Computed values

At the rSCAN level, orthorhombic Hf1 N4 V1 Zr2 (Pmm2) shows a density of states within about 0.2 eV of the Fermi energy of 0.339 states/eV per atom, a degree of spin polarisation around EF of 15.97 % and a maximum local spin moment of 1.984 Bohr magnetons. At the PBE level, monoclinic O5 Sb1 Ta1 (Pm) shows a formation energy of -1.99 eV atom⁻¹. According to PBEsol, LiTaF3 (P63/mmc) has a B0 of 54 GPa. At the PBE level, an ultrathin sheet of B2 N1 P1 (-1.6% uniaxial strain along a shortest lattice vector) shows an in-plane strain perpendicular to the loading direction of 0.397 %.